Computed values

[HSE06 hybrid DFT] O vacancy with added H near the interface of La-doped HfO2/SiO2 on Si(001), 0.2 Å into the amorphous HfO2 from interface 2, the first interface of SiO2 with HfO2 (remark: one site in one model; includes a wider rearrangement of the stack; a lower structure may be missing; the passivant doesn't stay bonded at the defect; its depth differs with its charge; not checked against measurements): binding energy (positive if bound) relative to interstitial H 4.2 Å into the amorphous HfO2 (Fermi level at the VBM of Si) = -0.18 eV, binding energy (positive if bound) relative to interstitial H 4.2 Å into the amorphous HfO2 (Fermi level at mid-gap of Si) = -0.39 eV